DFT results

Calculations on Hf$_{0.5}$Zr$_{0.5}$O$_{2}$ (polar orthorhombic Pca2₁) doped with Cr on 6.25% of the cation sublattice and charge-balanced by vacancies on 1.56% of O sites (σ = 0, Hf$_{15}$Zr$_{15}$Cr$_{2}$O$_{63}$ SQS (one configuration), homogeneous P reversal through Pbcm, O anions traversing the metal planes) with r²SCAN+rVV10 yield a mean anion displacement between the two polarization states, relative to the cations of 0.761 Å and an effective anion charge averaged over the switching path of -2.04 e.
With r²SCAN+rVV10, we obtain for polar orthorhombic (Pca21) ZrO2 with La on 12.5% of the cation sites and Nb on 12.5% of the cation sites (stress-free, one quasi-random Zr24La4Nb4O64 cell, uniform polarization reversal through the tetragonal structure) (remark: the polar phase is strongly distorted) a mean anion displacement between the two polarization states, relative to the cations of 0.419 Å and an effective anion charge averaged over the switching path of -2.00 e.
With r²SCAN+rVV10, we obtain for ZrO$_{2}$ (polar orthorhombic Pca2₁) doped with Ni on 3.12% of the cation sublattice and charge-balanced by vacancies on 1.56% of O sites (stress-free, single Zr$_{31}$NiO$_{63}$ special quasirandom structure, collective polarization reversal through the nonpolar tetragonal intermediate) a mean anion displacement between the two polarization states, relative to the cations of 0.539 Å and an effective anion charge averaged over the switching path of -1.97 e.
With r²SCAN+rVV10, we obtain for the polar Pca2₁ phase of HfO$_{2}$ with 6.25 cat.% Si ((001) film, -1% biaxial strain, Hf$_{30}$Si$_{2}$O$_{64}$ SQS cell, homogeneous polarization switching via Pbcm with O crossing the cation planes) a mean anion displacement between the two polarization states, relative to the cations of 0.790 Å and an effective anion charge averaged over the switching path of -2.03 e.